Simulation summary

Cs2CaPaS4 (P2/m) by r²SCAN+rVV10 => electron effective mass 0.74 m₀